reaction Ru(cymene)(chd)* → Ru(chd)* + cymene* on Ru(10-15), chd: 1,3-cyclohexadiene, cymene: p-cymene by harmonic transition-state theory on r2SCAN+rVV10//rev-vdW-DF2 (remark: the same calculation in rev-vdW-DF2 missed its lab check on barriers; the barrier may be far too high, as the path may not begin at the reactant's lowest pose) → decadic logarithm of the forward rate coefficient in s⁻¹ at 200 °C 2.4, decadic logarithm of the forward rate coefficient in s⁻¹ at 300 °C 4.2, decadic logarithm of the forward rate coefficient in s⁻¹ at 400 °C 5.4, log10 of the reverse rate constant in s⁻¹ at 300 °C, per site at unit coverages -2.0, log10 of the fraction of gas-phase collisions with the surface that lead to reaction at 300 °C 0.0